Na6Cu3Ti2GeO12 (C2/m); HSE06, on the structure from r2SCAN; high-frequency dielectric constant: 3.86
CaRe2O8 (#147); r2SCAN; high-frequency dielectric constant: 2.77; lowest Γ-point optical vibrational wavenumber: 41 cm^-1; wavenumber of the highest vibrational mode at the Brillouin zone center with TO–LO splitting: 1027 cm^-1
CsBa2GeO4F (I4/mcm); r2SCAN; high-frequency dielectric constant: 3.26; lowest Γ-point optical vibrational wavenumber: 57 cm^-1; wavenumber of the highest vibrational mode at the Brillouin zone center with TO–LO splitting: 742 cm^-1
RbNbO3 (#160); r2SCAN; high-frequency dielectric constant: 4.68; lowest Γ-point optical vibrational wavenumber: 164 cm^-1; wavenumber of the highest vibrational mode at the Brillouin zone center with TO–LO splitting: 780 cm^-1
Hg2Zn3S5 (C2); r2SCANh; high-frequency dielectric constant: 6.17; lowest Γ-point optical vibrational wavenumber: 41 cm^-1; wavenumber of the highest vibrational mode at the Brillouin zone center with TO–LO splitting: 333 cm^-1
HfP2O6 (#4); r2SCAN; high-frequency dielectric constant: 3.00; lowest Γ-point optical vibrational wavenumber: 53 cm^-1; wavenumber of the highest vibrational mode at the Brillouin zone center with TO–LO splitting: 1241 cm^-1
CaTiSiF2 (#156); r2SCAN; high-frequency dielectric constant: 14.76; lowest Γ-point optical vibrational wavenumber: 123 cm^-1; wavenumber of the highest vibrational mode at the Brillouin zone center with TO–LO splitting: 452 cm^-1; wavenumber of the lowest infrared-active vibration: 123 cm^-1; zero-frequency birefringence: 4.28
TiGeWO6 (#9); r2SCANh; high-frequency dielectric constant: 5.91; lowest Γ-point optical vibrational wavenumber: 79 cm^-1; wavenumber of the highest vibrational mode at the Brillouin zone center with TO–LO splitting: 1002 cm^-1
TiV2O6 (Pnnm); HSE06, on the structure from r2SCAN+U; high-frequency dielectric constant: 6.88
Y2Sn3Te6 (C2/m); r2SCAN; high-frequency dielectric constant: 21.97
AgAu4I4Cl (#24); HSEsol; high-frequency dielectric constant: 4.27; lowest Γ-point optical vibrational wavenumber: 12 cm^-1; wavenumber of the highest vibrational mode at the Brillouin zone center with TO–LO splitting: 316 cm^-1
Ti7GeO16 (#47); HSE06; high-frequency dielectric constant: 5.75; lowest Γ-point optical vibrational wavenumber: -102 cm^-1; wavenumber of the highest vibrational mode at the Brillouin zone center with TO–LO splitting: 834 cm^-1
MgAl2GeAs4 (#82); r2SCANh; high-frequency dielectric constant: 8.89; lowest Γ-point optical vibrational wavenumber: 90 cm^-1; wavenumber of the highest vibrational mode at the Brillouin zone center with TO–LO splitting: 379 cm^-1
ordered HgZr0.125Ti0.875O3 (#146); r2SCANh; high-frequency dielectric constant: 6.33; lowest Γ-point optical vibrational wavenumber: -16 cm^-1; wavenumber of the highest vibrational mode at the Brillouin zone center with TO–LO splitting: 829 cm^-1
CsAgZnTiS4 (#3); HSEsol; high-frequency dielectric constant: 3.78; lowest Γ-point optical vibrational wavenumber: 42 cm^-1; wavenumber of the highest vibrational mode at the Brillouin zone center with TO–LO splitting: 470 cm^-1
K4ZnO3 (#9); r2SCAN; high-frequency dielectric constant: 2.90; lowest Γ-point optical vibrational wavenumber: 29 cm^-1; wavenumber of the highest vibrational mode at the Brillouin zone center with TO–LO splitting: 559 cm^-1; average polar-mode frequency ⟨ω⟩: 57 cm^-1
CuTiO3 (#9); HSE06, on the structure from r2SCAN+U; high-frequency dielectric constant: 5.45
BeAl2HfN4 (#7); r2SCAN; high-frequency dielectric constant: 5.07; lowest Γ-point optical vibrational wavenumber: 118 cm^-1; wavenumber of the highest vibrational mode at the Brillouin zone center with TO–LO splitting: 894 cm^-1; average polar-mode frequency ⟨ω⟩: 405 cm^-1
Cu2TiO3 (#59); r2SCAN+U; high-frequency dielectric constant: 5.92
CsSb2I7 (#42); r2SCAN; high-frequency dielectric constant: 7.42
LuBO3 (#176); PBE0; high-frequency dielectric constant: 3.00; lowest Γ-point optical vibrational wavenumber: 71 cm^-1; wavenumber of the highest vibrational mode at the Brillouin zone center with TO–LO splitting: 1411 cm^-1
ordered GeSe0.25S1.75 (#15); r2SCAN; high-frequency dielectric constant: 5.08
CaZnTi2O6 (#105); r2SCANh; high-frequency dielectric constant: 5.49; lowest Γ-point optical vibrational wavenumber: 58 cm^-1; wavenumber of the highest vibrational mode at the Brillouin zone center with TO–LO splitting: 800 cm^-1
Cr2Ti3GeO11 (P-1); HSE06, on the structure from r2SCAN+U; high-frequency dielectric constant: 5.20
NbSb3O7 (#2); HSE06; high-frequency dielectric constant: 4.72; lowest Γ-point optical vibrational wavenumber: -89 cm^-1; wavenumber of the highest vibrational mode at the Brillouin zone center with TO–LO splitting: 876 cm^-1
Ba3Be4Si4B4O21 (#31); r2SCAN; high-frequency dielectric constant: 2.96; lowest Γ-point optical vibrational wavenumber: 39 cm^-1; wavenumber of the highest vibrational mode at the Brillouin zone center with TO–LO splitting: 1409 cm^-1; average polar-mode frequency ⟨ω⟩: 137 cm^-1
MgB2O4 (#142); r2SCAN; high-frequency dielectric constant: 2.05; lowest Γ-point optical vibrational wavenumber: -97 cm^-1; wavenumber of the highest vibrational mode at the Brillouin zone center with TO–LO splitting: 1570 cm^-1
Cs2MgTe2 (#36); r2SCAN; high-frequency dielectric constant: 4.31
KFe3Ti3NbO12 (#146); HSE06, on the structure from r2SCAN+U; high-frequency dielectric constant: 5.71
wurtzite LiF; r2SCAN; high-frequency dielectric constant: 1.83; lowest Γ-point optical vibrational wavenumber: 152 cm^-1; wavenumber of the highest vibrational mode at the Brillouin zone center with TO–LO splitting: 690 cm^-1; average polar-mode frequency ⟨ω⟩: 445 cm^-1; vs experiment: LiF (phase not stated): electronic permittivity 1.96 (4 K)
MgAl3GeN5 (#4); r2SCAN; high-frequency dielectric constant: 4.37; lowest Γ-point optical vibrational wavenumber: 121 cm^-1; wavenumber of the highest vibrational mode at the Brillouin zone center with TO–LO splitting: 886 cm^-1
B2S3 (#9); r2SCAN; high-frequency dielectric constant: 6.67; lowest Γ-point optical vibrational wavenumber: 171 cm^-1; wavenumber of the highest vibrational mode at the Brillouin zone center with TO–LO splitting: 802 cm^-1; average polar-mode frequency ⟨ω⟩: 513 cm^-1